Calculated properties

Calculations on the hafnium palladium silicide HfPdSi (space group #62) (r2SCAN structure, axes b < a < c) with LAK + Boltzmann transport with a constant mean free path (remark: not checked against measurements; its Fermi surface is small, so slight doping could change this greatly) yield an orbital magnetoresistance with the field perpendicular to the current (three-axis average, field × mean free path = 100 T nm) of 6.2 %, an orbital magnetoresistance with the field perpendicular to the current (three-axis average, field × mean free path = 1000 T nm) of 180 %, a longitudinal orbital MR (three-axis average, field × mean free path = 100 T nm) of 1.2 % and a longitudinal orbital MR (three-axis average, field × mean free path = 1000 T nm) of 15 %.

With PBEsol + Boltzmann transport with a constant mean free path, we obtain for Ag3Sb (space group Pmmn) (r2SCAN structure, axes a < c < b) (remark: not checked against measurements) an orbital magnetoresistance with the field perpendicular to the current (three-axis average, field × mean free path = 100 T nm) of 3.5 %, an orbital magnetoresistance with the field perpendicular to the current (three-axis average, field × mean free path = 1000 T nm) of 84 %, a longitudinal orbital MR (three-axis average, field × mean free path = 100 T nm) of 1.7 % and a longitudinal orbital MR (three-axis average, field × mean free path = 1000 T nm) of 33 %.

Calculations on HfTe3 (hafnium tritelluride) (space group #11) (r2SCAN structure, axes b < a < c) with PBEsol + Boltzmann transport with a constant mean free path (remark: not checked against measurements; without dispersion, so weakly bound layers or chains may lie too far apart) yield an orbital magnetoresistance with the field perpendicular to the current (three-axis average, field × mean free path = 100 T nm) of 1.7 %, an orbital magnetoresistance with the field perpendicular to the current (three-axis average, field × mean free path = 1000 T nm) of 40 %, a longitudinal orbital MR (three-axis average, field × mean free path = 100 T nm) of 0.90 % and a longitudinal orbital MR (three-axis average, field × mean free path = 1000 T nm) of 14 %.

With LAK + Boltzmann transport with a constant mean free path, we obtain for AuCu3-type ScIn3 (space group Pm-3m) (r2SCAN structure) (remark: not checked against measurements) an orbital magnetoresistance with the field perpendicular to the current (three-axis average, field × mean free path = 100 T nm) of 1.7 %, an orbital magnetoresistance with the field perpendicular to the current (three-axis average, field × mean free path = 1000 T nm) of 38 %, a longitudinal orbital MR (three-axis average, field × mean free path = 100 T nm) of 1.2 % and a longitudinal orbital MR (three-axis average, field × mean free path = 1000 T nm) of 18 %.

With r2SCAN + Boltzmann transport with a constant mean free path, we obtain for Lu5Ni2In4 intermetallic (space group #55) (r2SCAN structure, axes c < a < b) (remark: not checked against measurements) an orbital magnetoresistance with the field perpendicular to the current (three-axis average, field × mean free path = 100 T nm) of 3.0 %, an orbital magnetoresistance with the field perpendicular to the current (three-axis average, field × mean free path = 1000 T nm) of 58 %, a longitudinal orbital MR (three-axis average, field × mean free path = 100 T nm) of 1.2 % and a longitudinal orbital MR (three-axis average, field × mean free path = 1000 T nm) of 16 %.

Calculations on the lead tantalum selenide PbTaSe2 (space group #187) (r2SCAN structure) with LAK + Boltzmann transport with a constant mean free path (remark: not checked against measurements; the lattice has imaginary phonons at 295 K in one or more functionals) yield an orbital magnetoresistance with the field perpendicular to the current (three-axis average, field × mean free path = 100 T nm) of 0.50 %, an orbital magnetoresistance with the field perpendicular to the current (three-axis average, field × mean free path = 1000 T nm) of 19 %, a longitudinal orbital MR (three-axis average, field × mean free path = 100 T nm) of 0.12 % and a longitudinal orbital MR (three-axis average, field × mean free path = 1000 T nm) of 1.5 %.

With PBEsol + Boltzmann transport with a constant mean free path, we obtain for delta-elemental gallium (r2SCAN structure) (remark: not checked against measurements) an orbital magnetoresistance with the field perpendicular to the current (three-axis average, field × mean free path = 100 T nm) of 12 %, an orbital magnetoresistance with the field perpendicular to the current (three-axis average, field × mean free path = 1000 T nm) of 150 %, a longitudinal orbital MR (three-axis average, field × mean free path = 100 T nm) of 6.7 % and a longitudinal orbital MR (three-axis average, field × mean free path = 1000 T nm) of 63 %.

With HSE06 + Boltzmann transport with a constant mean free path, we obtain for Mo2Ni6P3 (space group Pmmn) (r2SCAN structure, axes a < c < b) (remark: not checked against measurements) an orbital magnetoresistance with the field perpendicular to the current (three-axis average, field × mean free path = 100 T nm) of 2.7 %, an orbital magnetoresistance with the field perpendicular to the current (three-axis average, field × mean free path = 1000 T nm) of 61 %, a longitudinal orbital MR (three-axis average, field × mean free path = 100 T nm) of 1.3 % and a longitudinal orbital MR (three-axis average, field × mean free path = 1000 T nm) of 22 %.